Calculated properties

When Mn₃Co₄Al [Cmmm] ((001) in-plane biaxial strain of +2.25%) is calculated with DFT-PBEsol, the density of states within about 0.2 eV of the Fermi level is 0.656 states/eV per atom, the spin polarisation near the Fermi level is 85.08 %, the largest spin moment on one atom is 2.716 μB, the energy relative to the unstrained cell is 10.63 meV/atom and the mean in-plane stress, positive in tension is 6.745 GPa. When MgHgZnCdS4 [Cm] is calculated with DFT-PBEsol, the mean electron mass is 0.13 m_e.